DFT results

Within HSE, F substituting for B in Pt2B in P63/mmc (1 in 8) is found to have a D(E) averaged from about 0.4 eV below to about 0.4 eV above EF of 0.325 states/eV per atom. Within GGA-PBEsol, a film, in (010) orientation, of Zn₅Co₆Hf (thickness ≈ 12 Å, indexed as {110} in the underlying cubic cell, Hg substituted for the outermost Zn) is found to have a mean nearest-neighbour (NN) spacing of 2.463 Å, a thickness between the outermost atoms of 12.37 Å and a minimum distance d_min from a substitution site to any atom in the rest of the slab of 2.660 Å. A sheet of MnFeS2 in P-4m2 (1 layer) was studied in r2SCAN+SOC, where its magnetization M equals 1.9 μ_B/atom. Within r2SCAN+SOC, a (100) slab of Pb₂AcNaS₄ in I4/mmm (14.8 Å thin film) (remark: doubtful: it includes the strain energy of another functional's geometry) is found to have a specific surface energy of 0.4 J/m^2.